1. Au substituting for Si at the Σ5 (310)[001] symmetric tilt grain boundary in diamond-cubic Si, charge state 0, single solute atom in a 0.94 nm² boundary cell: DFT (PBEsol) (remark: not checked against measurements) segregation energy at the preferred site with respect to the substitutional position in bulk Si (negative = exothermic) -0.63 eV